Simulation summary

| compound | symmetry | system | theory | remark | result |
|---|---|---|---|---|---|
| Ga3Al5P4As4 | No. 160 | - | HSE06 | - | theoretical widest gap in the density of states around EF 1.748 eV; theoretical E_LUMO − E_HOMO 1.748 eV |
| SnTe | Pnma | Ge substituting for Sn, 1 in 16 | HSE06 | doubtful: it includes the strain energy of another functional's geometry | ΔE_sub 0.52 eV |